GGA-PBEsol predicts that the band of the Si-O stretch of OH bonded to Si (mixed with the symmetric N-C stretch of CH3 bonded to N; one mode per cell) at the reacting site after the step O-H* + HfCp(NMe2)3 → O-Hf(NMe2)3* + CpH on α-cristobalite SiO2(101) with 4.9 single silanols per nm² (1.6 nm² cell) (remark: not checked against measurements; the product may have lower forms; rough, from few k-points) has an IIR per cell (in-plane, x + y) of 32 km/mol.